r²SCAN predicts that a pair made of a fluorine dopant on a nitrogen site and a manganese dopant on a gallium site in gallium mononitride (net magnetization 4 μB (q = 0), 5 μB (q = -1)) (remark: one charge is never the lowest (negative U); may be a broken-symmetry spin state; it has rearranged away from the named sites) has a ΔQ (0/-1) of 5.33 amu^½ Å and a largest atom displacement on changing charge state, 0/-1 of 0.58 Å.
HSE gives Zn on Y's site in cubic Y2O3 (space group Ia-3) (on the Y site with 6 O neighbours at a mean 2.28 Å, net spin 3 μB at charge +2 and 2 μB at charge +1, in a metastable form at charge +1) (remark: the same atoms are lower as another defect; the spin is unsure) a ΔQ (+2/+1) of 4.19 amu^½ Å and a largest atom displacement on changing charge state, +2/+1 of 0.37 Å.
HSE predicts that Li on Al's site in alpha-Al2O3 (space group R-3c) (net spin 1 μB at charge +1 and 0 μB at charge 0) has a ΔQ (+1/0) of 1.61 amu^½ Å and a largest atom displacement on changing charge state, +1/0 of 0.16 Å.
HSE gives As on O's site in bixbyite In2O3 (space group Ia-3) (net spin 0 μB at charge +3 and 1 μB at charge +2, in a metastable form at charge +3) (remark: it has rearranged away from the named sites; one charge is never the lowest (negative U)) a ΔQ (+3/+2) of 6.91 amu^½ Å and a largest atom displacement on changing charge state, +3/+2 of 1.05 Å.